DFT results

AlMo₃ (Pm3̄n), interstitial hydrogen, another low-energy site, H with 3 Mo and 1 Al neighbors, 1.70 Å from the nearest ideal Mo lattice position; r2SCAN; ħω_min of the three H normal modes (frozen host): 143 meV; ħω_2 of H in the frozen host (ω1 ≤ ω2 ≤ ω3): 146 meV; highest vibrational mode energy ħω of H (host atoms fixed): 216 meV
zirconium disilicide (ZrSi₂) (Cmcm), interstitial hydrogen diffusion, highest saddle point for diffusion in the (010) plane, H coordinated by 2 Si and 1 Zr; r2SCAN; energy ħω of the lower of the two H modes transverse to the diffusion path (frozen lattice): 114 meV; vibrational quantum of H for the higher of two modes orthogonal to the reaction coordinate (rigid host): 185 meV
zirconium carbide (ZrC) (Fm3̄m), H bound to the Zr vacancy, 5 Zr neighboring H, with off-lattice displacement of host C; r2SCAN; ħω_min of the three H normal modes (frozen host): 84 meV; ħω_2 of H in the frozen host (ω1 ≤ ω2 ≤ ω3): 87 meV; highest vibrational mode energy ħω of H (host atoms fixed): 136 meV
hafnium nitride (HfN) (Fm3̄m), interstitial hydrogen diffusion, at the highest-energy saddle point for 3D diffusion, H coordinated by 2 Hf and 2 N; r2SCAN; energy ħω of the lower of the two H modes transverse to the diffusion path (frozen lattice): 144 meV; vibrational quantum of H for the higher of two modes orthogonal to the reaction coordinate (rigid host): 356 meV
ScAl (Pm-3m), H migration by the interstitial mechanism, at the highest saddle for diffusion in three dimensions, H next to 2 Sc and 1 Al; r2SCAN; energy ħω of the lower of the two H modes transverse to the diffusion path (frozen lattice): 103 meV; vibrational quantum of H for the higher of two modes orthogonal to the reaction coordinate (rigid host): 238 meV
V2AlC (P63/mmc), H trapped at a vacancy of Al, H next to 3 V; r2SCAN; ħω_min of the three H normal modes (frozen host): 133 meV; ħω_2 of H in the frozen host (ω1 ≤ ω2 ≤ ω3): 136 meV; highest vibrational mode energy ħω of H (host atoms fixed): 136 meV
tungsten (W) (Pm3̄n), H at a vacancy trap site, energetically preferred W site, 4 W in the coordination shell of H; r2SCAN; ħω_min of the three H normal modes (frozen host): 48 meV; ħω_2 of H in the frozen host (ω1 ≤ ω2 ≤ ω3): 122 meV; highest vibrational mode energy ħω of H (host atoms fixed): 126 meV
Ag (Fm-3m), interstitial H, most stable site, H next to 6 Ag; r2SCAN; ħω_min of the three H normal modes (frozen host): 56 meV; ħω_2 of H in the frozen host (ω1 ≤ ω2 ≤ ω3): 56 meV; highest vibrational mode energy ħω of H (host atoms fixed): 56 meV
RuO2 (P42/mnm), H migration by the interstitial mechanism, at the highest saddle for diffusion in three dimensions, H next to 1 O; r2SCAN (remark: run without spin, though r2SCAN would give the crystal moments); energy ħω of the lower of the two H modes transverse to the diffusion path (frozen lattice): 174 meV; vibrational quantum of H for the higher of two modes orthogonal to the reaction coordinate (rigid host): 361 meV
molybdenum mononitride (MoN) (Pnma), interstitial hydrogen, another low-energy site, H with 3 Mo and 4 N neighbors, 1.73 Å from the nearest ideal Mo lattice position; r2SCAN; ħω_min of the three H normal modes (frozen host): 122 meV; ħω_2 of H in the frozen host (ω1 ≤ ω2 ≤ ω3): 175 meV; highest vibrational mode energy ħω of H (host atoms fixed): 203 meV
hafnium carbide (HfC) (Fm3̄m), H bound to the Hf vacancy, 5 Hf neighboring H, with off-lattice displacement of host C; r2SCAN; ħω_min of the three H normal modes (frozen host): 85 meV; ħω_2 of H in the frozen host (ω1 ≤ ω2 ≤ ω3): 88 meV; highest vibrational mode energy ħω of H (host atoms fixed): 133 meV
zirconium (Zr) (P6₃/mmc), interstitial hydrogen, a further low-energy defect structure, 6 Zr adjacent to the H atom, which lies 2.27 Å from the closest ideal Zr site; r2SCAN; ħω_min of the three H normal modes (frozen host): 96 meV; ħω_2 of H in the frozen host (ω1 ≤ ω2 ≤ ω3): 96 meV; highest vibrational mode energy ħω of H (host atoms fixed): 107 meV